With r2SCAN, we obtain for KMo6Se2S10 [No. 2] a magnetization M of 0.0 μB per atom.
With r2SCAN, we obtain for a (100)-oriented ordered HfGa0.5Al0.5 surface [No. 38] a surface formation energy of 1.9 J m⁻².
Calculations on LiZnN (lithium zinc nitride) [No. 62] with r2SCAN yield a G of 81 GPa and an E of 200 GPa.
With r²SCAN+rVV10, we obtain for Cd4BeTe5 [No. 82] a magnetization M of 0.0 μB per atom.
Calculations on V2SiO4 [No. 62] with r2SCAN yield a volume of 11 Å^3/atom.
With r²SCAN+rVV10, we obtain for ordered Ga0.5Al0.5Sb [No. 122] a formation enthalpy of -0.2 eV atom⁻¹.
With r2SCAN, we obtain for MoPd2 [Immm] a G of 105 GPa and an E of 275 GPa.
With r2SCAN, we obtain for Ni2AlP [P21/c] a magnetization M of 0.0 μB per atom.
Calculations on Ca15AgIn31GeO64 [R3m] with HSE06 yield a computed band gap of 2.2 eV.
With r2SCAN, we obtain for NaLaHf2S6 [No. 12] a weighted surface energy γ̄ (Wulff shape) of 0.30 J m⁻², a fractional area of the dominant set of symmetry-equivalent faces on the Wulff polyhedron of 44 %, a Wulff shape flatness of 2.51, an elongation of the Wulff shape of 1.18, a sphericity of the Wulff shape of 0.76 and an E_f of a 5 nm nanoparticle of -1.828 eV atom⁻¹.
Calculations on NaOH [P21/m] with r²SCAN+rVV10 yield a density ρ of 2.28 g/cc and a cohesion energy of 3.57 eV atom⁻¹. As measured, NaOH (Cmcm) has a density of 2.03 g/cm³ and a cohesive energy of 999.75 kJ/mol (enthalpy of atomisation at 298 K).
Calculations on TaPd5Te [No. 123] with PBEsol yield a magnetization M of 0.0 μB per atom.